First-principles data

Calculations on an O atom (neighbours Ga at 1.85 Å (which has 4 O), Ga at 1.89 Å (3 O), Zn at 2.01 Å (4 O); 2.94 Å from the defect) at an O vacancy (charge +1; the missing O was bonded to 1 In and 2 Ga; nearest metals Ga at 1.7 Å, In at 1.8 Å, Ga at 2.5 Å, Zn at 3.4 Å and In at 3.4 Å) in amorphous InGaZnO4 of low density (5.53 g/cm³) with HSE06 on r2SCAN geometries (remark: not checked against measurements; a learned potential made the glass; this form is never the stable one in HSE06) yield an isotropic component of the ¹⁷O hyperfine tensor of -89.0 MHz, a smallest-magnitude principal component of the oxygen-17 hyperfine interaction of -76.0 MHz, a principal ¹⁷O hyperfine coupling constant of intermediate magnitude of -77.0 MHz and a ¹⁷O hyperfine tensor eigenvalue of greatest magnitude of -113 MHz. With DD-PBE0 on HSE06 geometries, we obtain for a native O interstitial adjacent to Hf substituting for Si (Oᵢ–Hf_Si) in α-quartz silicon dioxide in P3₂21 (charge -1, spin 1/2, about C1 symmetry, nucleus: Si with 4 O at 1.59 to 1.63 Å, 2.96 Å from the atom with the most spin) a Voronoi atomic spin population ρ of -0.001 electrons.